DFT results

## ordered Mg<sub>0.5</sub>Hg<sub>0.5</sub>Te in P-4m2, No. 115
r²SCAN+D4 results
energy of mixing from HgTe and MgTe in the F-43m structure: 13.83 meV/atom

## ordered Mg<sub>0.25</sub>Hg<sub>0.75</sub>Te in P-43m, No. 215
LAK results
remark: doubtful: it includes the strain energy of another functional's geometry
energy of mixing from HgTe and MgTe in the F-43m structure: 11.21 meV/atom

## ordered Mg<sub>0.75</sub>Hg<sub>0.25</sub>Te in P-43m, No. 215
r²SCAN+D4 results
energy of mixing from HgTe and MgTe in the F-43m structure: 9.014 meV/atom